Within Stillinger-Weber (force field), HgZn3Se2Te2 [P3m1] (+3% biaxial strain in the (0001) plane) is found to have a volume of 27.4 Å³ per atom.